DFT results

rhombohedral ordered Ga0.4Al0.6P0.4Sb0.6 in R3m, at 3 GPa | r²SCAN | lowest optical phonon at the zone centre (negative if imaginary): 37.40 cm⁻¹